First-principles data

When orthorhombic CaMoO$_{3}$ is calculated with DFT (PBE), the maximum on-site magnetic moment is 0.64 μB, the μ$_{0M}$ is 0.00 T, the absolute spin polarisation at the Fermi level is 0.0 % and the energy by which FM order is favored over the best competing order is -21 meV per magnetic atom.
When Ni$_{2}$OsTa [Pmmn, orthorhombic] is calculated with DFT (r2SCAN), the total magnetic moment per atom is 0.00 Bohr magnetons per atom.
When Tl5AuI4 [P4/m] is calculated with r2SCAN+rVV10, the V/N is 34.0 Å³ per atom.
We ran DFT (PBE) on B$_{8}$Re$_{2}$V$_{5}$ [Immm, orthorhombic] and found that its bulk modulus K is 301 GPa.
We ran DFT (PBE) on LiMnVF6 [P-31c] and found that its total magnetic moment per atom is 0.33 Bohr magnetons per atom.
When Ba4MgHgP4 [Cm] is calculated with r2SCAN+rVV10, the crystal density is 4.93 g cm⁻³ and the cohesion energy is 3.67 eV atom⁻¹.
When NSF [Cm] is calculated with r2SCAN+D4, the E$_{f}$ is -0.47 eV atom⁻¹.
When CsLi2Ba2MgF9 [P63/mmc] (compare: mixture) is calculated with PBE against the same mixture, the E(compound) − E(competing-phase mixture) in DFT-PBE is 27 meV atom⁻¹.
When ordered CsIn$_{0.5}$Al$_{0.5}$H$_{3}$ [Fm$\bar{3}$m, cubic] is calculated with hybrid DFT (HSE06), the computed energy gap is 1.11 eV.
We ran DFT (r2SCAN) on K2Fe3As4 [Ibam] and found that its E$_{f}$ is -0.30 eV atom⁻¹.
We ran DFT (r2SCAN) on CdCsLaTe$_{3}$ [Cmcm, orthorhombic] and found that its energy release (−ΔE) on reactive uptake of O$_{2}$ is 6.85 eV per molecule and its first-step gravimetric O$_{2}$ capacity is 1.4 %.
When Bi$_{2}$HfO$_{4}$Te [P4/mmm, tetragonal] is calculated with DFT (r2SCAN), the total magnetic moment per atom is 0.00 Bohr magnetons per atom.